We ran rev-vdW-DF2 on ordered W0.25Mo0.75Se0.5Te1.5 in Pm and found that its lattice constant a is 6.015 Å, its b is 3.477 Å, its lattice parameter c is 13.89 Å, its crystallographic density Dx is 7.974 g/cm³, its mean NN distance is 2.639 Å and its lattice parameter β (conventional cell) is 90.02 °.
We ran r²SCAN on NbMoSi4 in Cmmm (lattice parameters set to CoMoSi4 values) and found that its DOS within ~0.2 eV of EF is 0.244 states/eV per atom.
When ordered MoS0.25Te1.75 in Pm is calculated with rev-vdW-DF2, the volume is 24 Å3/atom.
We ran PET-MAD-S 1.6 (machine-learned potential) on W2AuAl5 in P4/mmm and found that its volume is 15 Å3/atom.
We ran r²SCAN on IrCoGeSi in P21 (uniaxial strain ε = +2% along [001]) (remark: doubtful: the average over energy may be far from the value at the Fermi level itself, and can even change the other way) and found that its DOS within ~0.2 eV of EF is 0.306 states/eV per atom.
When ordered Al0.5Ga0.5Sb in P3m1 is calculated with SCAN, the ΔHf is -0.2 eV per atom.
We ran GFN1-xTB (tight binding) on GaAl2PAs2 in P3m1 (-3.6% (0001) biaxial strain) and found that its ΔE vs. the undeformed cell is 27.16 meV atom⁻¹ and its average of the two in-plane principal stresses (tension taken as positive) is -5.806 GPa.
When a 2D slab of ordered ReSe1.5Te0.5 is calculated with GGA-PBEsol, the DOS within ~0.2 eV of EF is 0.282 states/eV per atom.